Simulation summary

At the r2SCAN meta-GGA level, Mg3Cu2 in R-3 shows an imaginary part of the dielectric constant due to interband transitions at 0.5 eV of 190, an imaginary part of the dielectric constant due to interband transitions at 0.75 eV of 89, an imaginary part of the dielectric constant due to interband transitions at 1 eV of 58, an imaginary part of the dielectric constant due to interband transitions at 1.25 eV of 36, an imaginary part of the dielectric constant due to interband transitions at 1.5 eV of 21 and an imaginary part of the dielectric constant due to interband transitions at 2 eV of 8.6. At the r²SCAN+rVV10 level, C18H32Cl2N12O4Zn in #2 shows a nearest-neighbour O–H distance of 0.96 Å, a nearest-neighbour N–H distance of 1.01 Å, a nearest-neighbour C–H distance of 1.07 Å, a nearest-neighbour C–N distance of 1.32 Å, a nearest-neighbour H–Cl distance of 2.12 Å and a nearest-neighbour Zn–N distance of 2.17 Å. According to r2SCAN meta-GGA, Ba5 N6 Ti2 in #2 has a mh at 24° to the (100) plane normal of 2.9 mₑ, a hole mass mh at 33° off the b-axis of 3.9 mₑ and a hole effective mass at 30° from the normal to the ab plane of 6.1 mₑ. At the r2SCAN meta-GGA level, CaPtZn in Pnma shows a Bader volume averaged over Ca sites of 13.3 Å^3, a Bader volume averaged over Pt sites of 29.6 Å^3 and a Bader volume averaged over Zn sites of 16.0 Å^3. At the r²SCAN+U level, cerium(III) formate in #160 shows a Bader volume averaged over Ce sites of 17.4 Å^3, a Bader volume averaged over H sites of 4.8 Å^3, a Bader volume averaged over C sites of 5.9 Å^3 and a Bader volume averaged over O sites of 14.4 Å^3. At the r2SCAN meta-GGA level, Ni6 Rh1 W1 in #139 shows a V/N of 11.6 Å³/atom. According to r2SCAN meta-GGA, Ce1 Pd1 Sn1 in #189 (remark: metallic, and in good metals electrons carry most of the heat) has a K/G of 2.10, a compressional wave velocity of 4.10 km/s, a shear sound velocity of 2.21 km/s, a mean sound speed of 2.47 km/s, a T_Debye of 257 K and a minimum lattice thermal conductivity of 0.58 W/mK. According to r²SCAN+rVV10, La8 Sb3 Se1 Te4 in #166 has a formation enthalpy of -1.80 eV per atom. According to r2SCAN meta-GGA, Cs2 K1 O7 Rb1 V2 in #12 has a 5p orbital population per Cs atom (occupied states) of 5.9, a normalized first moment of the occupied Cs 5p projected density of states about the VBM of -6.17 eV, a 4p orbital population per Rb atom (occupied states) of 6.0, a normalized first moment of the occupied Rb 4p projected density of states about the VBM of -9.04 eV, a 3p orbital population per K atom (occupied states) of 6.0 and a normalized first moment of the occupied K 3p projected density of states about the VBM of -11.51 eV. At the r2SCAN meta-GGA level, BaLaAlO4 in P212121 shows an unsigned quadrupole coupling constant (QCC) of La of 56.3 MHz, a highest La NQR frequency of 11.8 MHz, a Vzz at the Al nucleus of -1.31 ×10²¹ V/m², a ηQ(Al) of 0.95, an unsigned quadrupole coupling constant (QCC) of Al of 4.65 MHz and a highest Al NQR frequency of 1.24 MHz. According to r2SCAN meta-GGA, Ca4Mg3Cu in P4/mmm has an imaginary part of the dielectric constant due to interband transitions at 3 eV of 5.2 and an imaginary part of the dielectric constant due to interband transitions at 5 eV of 2.7. According to r2SCAN meta-GGA, Sr3MgGeN4 in Pnna has an unsigned quadrupole coupling constant (QCC) of Ge of 17.4 MHz and a highest Ge NQR frequency of 2.83 MHz. At the r2SCAN meta-GGA level, zirconium sesquioxide in #62 shows an average Zr Bader charge of 2.07 e and an average O Bader charge of -1.38 e. At the r2SCAN meta-GGA level, the 119Sn Mössbauer effect in Ni1 Sn2 in #2 shows an average isomer shift relative to CaSnO3 or SnO2 of 2.27 mm/s. At the HSE06 hybrid DFT level, As1 Na1 Se3 in #4 shows a calculated bandgap energy of 1.41 eV. According to r²SCAN+rVV10, Br6 Li1 Sb1 Tl1 in #149 has a nearest-neighbour Sb–Br distance of 2.71 Å, a nearest-neighbour Li–Br distance of 2.73 Å and a nearest-neighbour Tl–Br distance of 3.14 Å. According to HSE06 hybrid DFT, Tl2PbTa2O7 in I4/mmm has a calculated Eg^dir of 3.59 eV, a calculated energy gap including spin-orbit interaction of 2.99 eV and a calculated smallest direct gap including spin–orbit coupling (SOC) of 3.36 eV. According to r2SCAN meta-GGA, Al2 Ba1 Si2 in #139 has a Vzz at the Ba nucleus of -0.96 ×10²¹ V/m², a ηQ(Ba) of 0.00, an unsigned quadrupole coupling constant (QCC) of Ba of 5.51 MHz, a highest Ba NQR frequency of 2.75 MHz, a Vzz at the Al nucleus of 0.03 ×10²¹ V/m² and a Vzz at the Si nucleus of 0.20 ×10²¹ V/m². According to r²SCAN+rVV10, C14H11DyN2O11 in #2 has an elastic modulus c45 of 0.8 GPa, an elastic modulus c46 of 0.8 GPa and an elastic modulus c56 of -6.4 GPa. According to r2SCAN meta-GGA, calcium magnesium silicide in #129 has a Bader volume averaged over Ca sites of 15.8 Å^3, a Bader volume averaged over Mg sites of 6.9 Å^3 and a Bader volume averaged over Si sites of 47.2 Å^3. At the r2SCAN meta-GGA level, the 119Sn Mössbauer effect in Ca2 Ni3 Rh1 Sn4 in #115 shows an average isomer shift relative to CaSnO3 or SnO2 of 1.72 mm/s. According to r2SCAN meta-GGA, Zr5Ge2Te2 in Cmce has a plasma frequency of 1.52 eV, an rms band velocity at the Fermi level of 2.34 ×10⁵ m/s, a ρλ of 55.8 ×10⁻¹⁶ Ω m², a minimum plasma energy ħω_p of 1.29 eV, a Drude plasma energy (maximum over directions) of 1.70 eV and a resistivity × MFP along the best axis of 47.6 ×10⁻¹⁶ Ω m². According to r2SCAN meta-GGA, Ge1 S1 Y1 in #139 has an elastic modulus c11 of 186 GPa, an elastic modulus c12 of 52.0 GPa, an elastic modulus c13 of 38.2 GPa, an elastic modulus c33 of 152 GPa, an elastic modulus c44 of 38.8 GPa and an elastic modulus c66 of 85.9 GPa. At the r²SCAN+rVV10 shifted to the HSE06 gap level, Br6 Li1 Na2 Sn1 in #146 shows an ordinary refractive index at 589 nm of 2.09 and a RI at 589 nm (along c) of 2.00. According to r2SCAN meta-GGA, Ir3 Y5 in #193 has a lightness (L*) of 78, a color coordinate a* of 2, a b* value of 1 and a chroma (C*ab) of 2. According to r²SCAN + spin-orbit coupling, C22H28N6O8Zn in P-1 has a valence-band spin splitting Δv of 0.00 meV, a linear-in-k valence-band spin-splitting parameter of 0.00 eV Å, a conduction-band spin splitting Δc of 0.00 meV and a spin-splitting coefficient α for conduction electrons of 0.00 eV Å. At the r2SCAN meta-GGA level, Sr2FeScAsO3 in P4/nmm shows a largest sphere-integrated spin magnetisation of 2.94 μ_B. According to r2SCAN meta-GGA, N4 Sr1 W1 Zn2 in #121 has a formation enthalpy of -0.64 eV per atom. At the r2SCAN meta-GGA level, praseodymium monoxide in #225 shows an elastic modulus c11 of 307 GPa, an elastic modulus c12 of 61.5 GPa and an elastic modulus c44 of 50.7 GPa. At the r2SCAN meta-GGA level, Ca3Ag4In4 in Immm shows a lightness (L*) of 82, a color coordinate a* of 0.00, a b* value of 0.00 and a chroma (C*ab) of 0.00. At the r2SCAN meta-GGA level, Sr3Cu2Ga9 in Immm shows an imaginary part of the dielectric constant due to interband transitions at 3 eV of 15 and an imaginary part of the dielectric constant due to interband transitions at 5 eV of 5.2. At the r²SCAN+rVV10 level, F7 Rh1 Tl3 in #1 shows an energy above the ground-state hull of 56 meV atom⁻¹, an energy of cohesion of 3.64 eV per atom, a D_calc of 7.48 g/cc and a ΔHf (incl. SOC) of -1.860 eV per atom.